crystal	space group	method	remark	net magnetic moment μ [μ_B/atom]
Ti2AgN	P4/nmm, No. 129	r2SCAN	the magnetic order is undecided	0.1
SnTaO3	Fd-3m	r2SCAN	-	0.0
BeAl2C2	P63/mmc, No. 194	r2SCAN	-	0.0
AsTe5	Cmmm	r2SCAN+rVV10	-	0.0
TiVO3	R-3	r2SCAN+U	-	0.0
Cu2Th3S7	P63, No. 173	r2SCAN	-	0.0
ordered CaMg1.5Cd0.5P2	P-3m1, No. 164	r2SCAN	-	0.0
CoPt2Sn3	P63/mmc, No. 194	r2SCAN	the magnetic order is undecided	0.0
CH3NH3TlGe2Br6	R3, No. 146	r2SCAN+rVV10	-	0.0
Pt5Al2	Ibam, No. 72	r2SCAN	-	0.0
CdZn2S3	Cc, No. 9	r2SCAN+rVV10	-	0.0
Ba2SiS3F2	Pnma, No. 62	r2SCAN+rVV10	-	0.0
SrCu2O4	I41/a	r2SCAN	-	0.0
polar Dion–Jacobson phase CsNdNb2O7	-	PBEsol	4f moments left out	0.0
Tl4Sr8Nb11ReO40	P4, No. 75	r2SCAN	-	0.0
SrPb2Ir3O11	Pn-3, No. 201	r2SCAN	the magnetic order is undecided	0.0